First-principles data

| Compound | Symmetry | System | Theory | Electron injection barrier from CdTe at the most stable face (HSE06) [eV] | VBO for holes coming from CdTe (HSE06, most stable face) [eV] | Minimum band offset relative to CdTe (HSE06) [eV] |
|---|---|---|---|---|---|---|
| monoclinic Pb3(PO4)2 | C2/c | (100) surface, against: CdTe | band alignment (HSE06, as a correction to r2SCAN+rVV10) | 2.83 | 0.38 | 0.38 |